HSE06 (partly with r2SCAN force constants) + T-matrix and Boltzmann transport run on 4H-SiC, Ba_Si, 4H, Si(k) site, q = -2, free-carrier scattering neglected, directionally averaged (remark: the same calculation in r2SCAN missed its lab check on dopants that give free carriers; the defect's scattering is probably a little low; from a small supercell, whose images affect the defect strongly) finished: lattice thermal conductivity κL (300 K, 1e17 defects/cm³) = 467 W/(m·K), 300 K lattice thermal conductivity at a defect density of 1E18 cm-3 = 438 W/(m·K), κL at 300 K with 1 × 10¹⁹ defects/cm³ = 316 W/(m·K), 300 K lattice thermal conductivity at a defect density of 1E20 cm-3 = 128 W/(m·K)